wet-etch step in which aqueous OH⁻ breaks the Si-Ge bond of the SiGe cluster model Si(OH)F₂-GeH₃, microsolvated by 3 extra waters, 1 mol/L etchant, associative route by ωB97M-V/SMD//B3LYP-D4 (remark: this method missed its lab check; ωB97M-V's barriers for Ge and SiGe are far above those from measured etch rates) => gas-phase electronic part of the Gibbs energy barrier at 25 °C 54.7 kJ/mol, continuum solvation part of the Gibbs energy barrier at 25 °C -1.7 kJ/mol, zero-point part of the Gibbs energy barrier at 25 °C -9.9 kJ/mol, thermal enthalpy part of the Gibbs energy barrier at 25 °C -5.0 kJ/mol, entropic (-TΔS) part of the Gibbs energy barrier at 25 °C 11.4 kJ/mol
reaction SiF₃-OH + H₃PO₄ + H₃O⁺ (Si–O cleavage, aq), reactants plus 3 explicit H2O, preformed etchant complex conc. 1 M, associative mechanism by ωB97M-V/SMD//B3LYP-D4 (remark: this method missed its lab check) => gas-phase electronic part of the Gibbs energy barrier at 25 °C 42.0 kJ/mol, continuum solvation part of the Gibbs energy barrier at 25 °C -60.7 kJ/mol, zero-point part of the Gibbs energy barrier at 25 °C 18.6 kJ/mol, thermal enthalpy part of the Gibbs energy barrier at 25 °C -3.7 kJ/mol, entropic (-TΔS) part of the Gibbs energy barrier at 25 °C 62.1 kJ/mol
Si–H oxidation in SiH(SiH₃)₂–H (Si cluster model) by H₂O₂(aq), cluster-continuum, 1 added explicit waters, etchant at 1 M, stepwise oxidative path by ωB97M-V/SMD//B3LYP-D4 (remark: this method missed its lab check) => gas-phase electronic part of the Gibbs energy barrier at 25 °C 152.2 kJ/mol, continuum solvation part of the Gibbs energy barrier at 25 °C -40.0 kJ/mol, zero-point part of the Gibbs energy barrier at 25 °C -1.8 kJ/mol, thermal enthalpy part of the Gibbs energy barrier at 25 °C 0.2 kJ/mol, entropic (-TΔS) part of the Gibbs energy barrier at 25 °C 44.0 kJ/mol
aqueous oxidation of the Si-H bond of SiH(CH3)2-H (a cluster model of hydrogen-rich SiC or SiCO) by peracetic acid, oxidation in a single elementary step, 1 molar etchant, 3 more waters included explicitly by ωB97M-V/SMD//B3LYP-D4 (remark: this method missed its lab check; B3LYP-D4 and ωB97M-V disagree, so the saddle may be misplaced; probably too high, as this functional overestimates saddles with a long O-O bond) => gas-phase electronic part of the Gibbs energy barrier at 25 °C 108.3 kJ/mol, continuum solvation part of the Gibbs energy barrier at 25 °C -11.3 kJ/mol, zero-point part of the Gibbs energy barrier at 25 °C -5.0 kJ/mol, thermal enthalpy part of the Gibbs energy barrier at 25 °C 2.8 kJ/mol, entropic (-TΔS) part of the Gibbs energy barrier at 25 °C 41.9 kJ/mol
Cd(OH)(H₂O)₂-SeH + Br₂ reaction in water (Cd–Se bond oxidation, cluster model of CdSe), 3 extra explicit H2O, [etchant] = 1 M, multistep oxidation pathway by ωB97M-V/SMD//B3LYP-D4 (remark: this method missed its lab check; rough, as its top isn't a saddle; the metal has fewer neighbors than in many solids, so may react far more easily than its film; the metal may hold too few waters; ωB97M-V's barriers on metals are below measured ones) => gas-phase electronic part of the Gibbs energy barrier at 25 °C -159.7 kJ/mol, continuum solvation part of the Gibbs energy barrier at 25 °C 91.9 kJ/mol, zero-point part of the Gibbs energy barrier at 25 °C 14.5 kJ/mol, thermal enthalpy part of the Gibbs energy barrier at 25 °C -7.4 kJ/mol, entropic (-TΔS) part of the Gibbs energy barrier at 25 °C 72.0 kJ/mol
wet-etch step in which aqueous OH⁻ breaks the In-N bond of the InN cluster model In(OH)₂(H₂O)-NHIn(OH)₂(H₂O), 3 additional explicit water molecules, 1 M etchant, hydrolysis by ωB97M-V/SMD//B3LYP-D4 (remark: this method missed its lab check; the metal has fewer neighbors than in many solids, so may react far more easily than its film; the metal may hold too few waters; ωB97M-V's barriers on metals are below measured ones; forms with a further bridge, which can be much lower, were left out) => gas-phase electronic part of the Gibbs energy barrier at 25 °C 91.3 kJ/mol, continuum solvation part of the Gibbs energy barrier at 25 °C -22.9 kJ/mol, zero-point part of the Gibbs energy barrier at 25 °C -6.6 kJ/mol, thermal enthalpy part of the Gibbs energy barrier at 25 °C -0.2 kJ/mol, entropic (-TΔS) part of the Gibbs energy barrier at 25 °C -0.7 kJ/mol
wet-etch step in which aqueous OH⁻ breaks the In-N bond of the InN cluster model InCl₂(H₂O)-NHIn(OH)₂(H₂O), 3 additional explicit water molecules, 1 M etchant, hydrolysis by ωB97M-V/SMD//B3LYP-D4 (remark: this method missed its lab check; the metal has fewer neighbors than in many solids, so may react far more easily than its film; the metal may hold too few waters; ωB97M-V's barriers on metals are below measured ones; forms with a further bridge, which can be much lower, were left out) => gas-phase electronic part of the Gibbs energy barrier at 25 °C 73.9 kJ/mol, continuum solvation part of the Gibbs energy barrier at 25 °C -16.6 kJ/mol, zero-point part of the Gibbs energy barrier at 25 °C -0.8 kJ/mol, thermal enthalpy part of the Gibbs energy barrier at 25 °C -1.7 kJ/mol, entropic (-TΔS) part of the Gibbs energy barrier at 25 °C 3.1 kJ/mol
the aqueous cleavage of the Si-N bond of Si(NH2)2F-NHSiH3 (a cluster model of silicon nitride) by HF2⁻ with NH4⁺, 3 further explicit waters, etchant at 1 mol/L, its parts already together, associative path by ωB97M-V/SMD//B3LYP-D4 (remark: this method missed its lab check; probably overstates the barrier, as another protonated group would leave first; another path, with a much lower barrier, may be taken instead; ωB97M-V's Si-N barriers are far below those from measured etch rates) => gas-phase electronic part of the Gibbs energy barrier at 25 °C -3.7 kJ/mol, continuum solvation part of the Gibbs energy barrier at 25 °C 49.8 kJ/mol, zero-point part of the Gibbs energy barrier at 25 °C -10.0 kJ/mol, thermal enthalpy part of the Gibbs energy barrier at 25 °C -4.6 kJ/mol, entropic (-TΔS) part of the Gibbs energy barrier at 25 °C 12.2 kJ/mol
wet-etch step in which aqueous HF₂⁻ breaks the Sc-N bond of the ScN cluster model Sc(OH)₂(H₂O)-NHSc(OH)₂(H₂O), pathway with the entering group first bound to the metal, at 1 M etchant with 3 more explicit waters by ωB97M-V/SMD//B3LYP-D4 (remark: this method missed its lab check; the metal has fewer neighbors than in many solids, so may react far more easily than its film; the metal may hold too few waters; ωB97M-V's barriers on metals are below measured ones; forms with a further bridge, which can be much lower, were left out) => gas-phase electronic part of the Gibbs energy barrier at 25 °C 22.0 kJ/mol, continuum solvation part of the Gibbs energy barrier at 25 °C 25.7 kJ/mol, zero-point part of the Gibbs energy barrier at 25 °C -2.8 kJ/mol, thermal enthalpy part of the Gibbs energy barrier at 25 °C -3.0 kJ/mol, entropic (-TΔS) part of the Gibbs energy barrier at 25 °C 5.1 kJ/mol
aqueous cleavage of the Si-P bond of Si(OH)3-PH2 (a cluster model of phosphorus-doped silicon) by F⁻, microsolvated by 3 extra waters, 1 mol/L etchant, associative route by ωB97M-V/SMD//B3LYP-D4 (remark: this method missed its lab check) => gas-phase electronic part of the Gibbs energy barrier at 25 °C -121.6 kJ/mol, continuum solvation part of the Gibbs energy barrier at 25 °C 81.5 kJ/mol, zero-point part of the Gibbs energy barrier at 25 °C 15.2 kJ/mol, thermal enthalpy part of the Gibbs energy barrier at 25 °C -3.9 kJ/mol, entropic (-TΔS) part of the Gibbs energy barrier at 25 °C 62.8 kJ/mol
aqueous oxidation of the Si-Si bond of SiH-Si at a corner of a ten-atom cage cut from silicon and capped with H, as on a (111) face (a cluster model of silicon) by peracetic acid with HF, 3 more explicit waters, c(etchant) = 1 mol/L, etchant preassembled, oxidation in multiple steps by ωB97M-V/SMD//B3LYP-D4 (remark: this method missed its lab check) => gas-phase electronic part of the Gibbs energy barrier at 25 °C 108.5 kJ/mol, continuum solvation part of the Gibbs energy barrier at 25 °C -41.4 kJ/mol, zero-point part of the Gibbs energy barrier at 25 °C -6.7 kJ/mol, thermal enthalpy part of the Gibbs energy barrier at 25 °C 0.1 kJ/mol, entropic (-TΔS) part of the Gibbs energy barrier at 25 °C 57.1 kJ/mol
the aqueous oxidation of the Si-H bond of Si(SiH3)(SnH3)(OH)-H (a cluster model of SiGeSn) by H2O2, 3 further explicit waters, etchant at 1 mol/L, one-step oxidation by ωB97M-V/SMD//B3LYP-D4 (remark: this method missed its lab check; a lower path may exist) => gas-phase electronic part of the Gibbs energy barrier at 25 °C 44.2 kJ/mol, continuum solvation part of the Gibbs energy barrier at 25 °C 40.1 kJ/mol, zero-point part of the Gibbs energy barrier at 25 °C -2.7 kJ/mol, thermal enthalpy part of the Gibbs energy barrier at 25 °C -0.1 kJ/mol
rupture of the Si–N linkage of Si(NHSiH₃)₂(NH₂)–NH₂ (a molecular model of silicon nitride) by H₃PO₄ and H₃O⁺ acting together in water, reactants plus 3 explicit H2O, preformed etchant complex conc. 1 M, associative mechanism by ωB97M-V/SMD//B3LYP-D4 (remark: this method missed its lab check; ωB97M-V's Si-N barriers are far below those from measured etch rates) => gas-phase electronic part of the Gibbs energy barrier at 25 °C -41.2 kJ/mol, continuum solvation part of the Gibbs energy barrier at 25 °C 79.3 kJ/mol, zero-point part of the Gibbs energy barrier at 25 °C -10.8 kJ/mol, thermal enthalpy part of the Gibbs energy barrier at 25 °C 1.9 kJ/mol, entropic (-TΔS) part of the Gibbs energy barrier at 25 °C -4.5 kJ/mol
aqueous cleavage of the Ge-Ge bond of GeH2-Ge on an edge of a ten-atom cage cut from germanium and capped with H, as on a (100) face (a cluster model of germanium) by OH⁻, reactants plus 3 explicit H2O, etchant conc. 1 M, direct non-adduct route by ωB97M-V/SMD//B3LYP-D4 (remark: this method missed its lab check; ωB97M-V's barriers for Ge and SiGe are far above those from measured etch rates) => gas-phase electronic part of the Gibbs energy barrier at 25 °C -39.9 kJ/mol, continuum solvation part of the Gibbs energy barrier at 25 °C 99.8 kJ/mol, zero-point part of the Gibbs energy barrier at 25 °C -1.4 kJ/mol, thermal enthalpy part of the Gibbs energy barrier at 25 °C -1.5 kJ/mol, entropic (-TΔS) part of the Gibbs energy barrier at 25 °C 59.0 kJ/mol
Ge–H bond scission by NH₂O⁻(aq) in the SiGe model cluster Ge(SiH₃)₃–H, microsolvated by 3 extra waters, 1 mol/L etchant, associative route by ωB97M-V/SMD//B3LYP-D4 (remark: this method missed its lab check; ωB97M-V's barriers for Ge and SiGe are far above those from measured etch rates) => gas-phase electronic part of the Gibbs energy barrier at 25 °C 31.2 kJ/mol, continuum solvation part of the Gibbs energy barrier at 25 °C 42.2 kJ/mol, zero-point part of the Gibbs energy barrier at 25 °C -2.7 kJ/mol, thermal enthalpy part of the Gibbs energy barrier at 25 °C 0.3 kJ/mol, entropic (-TΔS) part of the Gibbs energy barrier at 25 °C 55.1 kJ/mol
wet-etch step in which aqueous OH⁻ breaks the Al-P bond of the AlP cluster model Al(OH)₂(H₂O)-PH₂, 3 additional explicit water molecules, 1 M etchant, hydrolysis by ωB97M-V/SMD//B3LYP-D4 (remark: this method missed its lab check; the metal has fewer neighbors than in many solids, so may react far more easily than its film; the metal may hold too few waters; ωB97M-V's barriers on metals are below measured ones) => gas-phase electronic part of the Gibbs energy barrier at 25 °C 76.0 kJ/mol, continuum solvation part of the Gibbs energy barrier at 25 °C -37.1 kJ/mol, zero-point part of the Gibbs energy barrier at 25 °C -7.0 kJ/mol, thermal enthalpy part of the Gibbs energy barrier at 25 °C -0.4 kJ/mol, entropic (-TΔS) part of the Gibbs energy barrier at 25 °C -0.9 kJ/mol